Calculated properties

| formula | system | functional | remark | result |
|---|---|---|---|---|
| adsorbed Pd 3-mer on O-modified W(110) (2×1 adlayer, θ = 1/2, threefold-coordinated sites) | lowest form found, unreacted with the surface | DFT-PBEsol | the same calculation in r2SCAN+rVV10 missed its lab check; rests on an intact structure that is metastable against reacting with the surface | binding energy per atom against isolated adatoms (positive if bound) 0.15 eV; energy to detach one atom as an isolated adatom 0.28 eV; energy per atom relative to the bulk metal 0.10 eV; binding energy per atom against free atoms (positive if bound) 4.35 eV |
| Ni_5 cluster on clean Si-Co-Si-trilayer-terminated CoSi2(111) | lowest form found, unreacted with the surface | r²SCAN+rVV10 | this method missed its lab check; a larger cell may hold a lower, longer shape; rests on an intact structure that is metastable against reacting with the surface; the flat form isn't level | binding energy per atom against isolated adatoms (positive if bound) -0.78 eV; energy to detach one atom as an isolated adatom -2.00 eV; energy per atom relative to the bulk metal -0.12 eV; binding energy per atom against free atoms (positive if bound) 4.97 eV; energy to split into adsorbed clusters of 3 and 2 atoms -0.31 eV |
| clean InP(110) surface with an adsorbed Al_6 cluster | lowest form found, unreacted with the surface | HSE06+D3(BJ)//r²SCAN+rVV10 | the same calculation in r2SCAN+rVV10 missed its lab check; may include a change of the surface itself; the intact adatom is only metastable; rests on an intact structure that is metastable against reacting with the surface; the flat form isn't level | binding energy per atom against isolated adatoms (positive if bound) 0.63 eV |
| Al_5 on F-terminated TiN(111), F filling every site of the next N layer | lowest form found, unreacted with the surface | r²SCAN+rVV10 | this method missed its lab check; the intact adatom is only metastable; a larger cell may hold a lower, longer shape; rests on an intact structure that is metastable against reacting with the surface; an idealized termination | binding energy per atom against isolated adatoms (positive if bound) 0.90 eV; energy to detach one atom as an isolated adatom 1.81 eV |
| a 6-atom Re cluster on bare TaC(100) | lowest form found, unreacted with the surface | DFT-PBEsol | the same calculation in r2SCAN+rVV10 missed its lab check | binding energy per atom against isolated adatoms (positive if bound) 2.09 eV; energy to detach one atom as an isolated adatom 2.27 eV; energy per atom relative to the bulk metal 1.63 eV; binding energy per atom against free atoms (positive if bound) 7.15 eV; energy to split into adsorbed clusters of 4 and 2 atoms 2.24 eV; energy to split into adsorbed clusters of 3 and 3 atoms 3.75 eV |
| cluster of 2 Re atoms on a WS2 monolayer | lowest form found, unreacted with the surface | r²SCAN+rVV10 | this method missed its lab check; the intact adatom is only metastable; rests on an intact structure that is metastable against reacting with the surface | binding energy per atom against isolated adatoms (positive if bound) 1.67 eV; energy to detach one atom as an isolated adatom 3.35 eV |
| clean GaN(10-10) surface with an adsorbed Ti_6 cluster | lowest form found, unreacted with the surface | HSE06+D3(BJ)//r²SCAN+rVV10 | the same calculation in r2SCAN+rVV10 missed its lab check; the intact adatom is only metastable; a larger cell may hold a lower, longer shape; rests on an intact structure that is metastable against reacting with the surface | binding energy per atom against isolated adatoms (positive if bound) 0.09 eV |
| clean ZrN(100) surface with an adsorbed Pd_3 cluster | lowest form found, unreacted with the surface | RPBE | the same calculation in r2SCAN+rVV10 missed its lab check; the flat form isn't level | binding energy per atom against isolated adatoms (positive if bound) 0.31 eV; energy to detach one atom as an isolated adatom 0.49 eV; binding energy per atom against free atoms (positive if bound) 2.68 eV |
| 3-atom Ru cluster on α-SiO2(101) (cristobalite) with a surface Cl density of 4.9 nm⁻² | lowest form found, unreacted with the surface | DFT-PBEsol | the same calculation in r2SCAN+rVV10 missed its lab check; may include a change of the surface itself; rests on an intact structure that is metastable against reacting with the surface | binding energy per atom against isolated adatoms (positive if bound) 1.69 eV |
| a 2-atom Pt cluster on bare Ge(100), with buckled dimers (p(2×2)) | lowest form found, including any reaction with the surface | r²SCAN+rVV10 | this method missed its lab check; may include a change of the surface itself; an atom lies within the surface; it reacts with the surface, and a lower structure may well be missing | binding energy per atom against isolated adatoms (positive if bound) 0.06 eV; energy per atom relative to the bulk metal 0.12 eV |
| Mo_3 cluster on uncovered β-Si3N4(0001) | lowest form found, unreacted with the surface | DFT-PBEsol | the same calculation in r2SCAN+rVV10 missed its lab check; the intact adatom is only metastable; the surface is metastable, as it has a lower form | binding energy per atom against isolated adatoms (positive if bound) 0.20 eV |
| a 4-atom Sb cluster on Al(111) | lowest form found, unreacted with the surface | r²SCAN+rVV10 | this method missed its lab check | binding energy per atom against isolated adatoms (positive if bound) -0.22 eV; energy to detach one atom as an isolated adatom -0.35 eV; binding energy per atom against free atoms (positive if bound) 3.05 eV; energy to split into adsorbed clusters of 2 and 2 atoms -0.22 eV |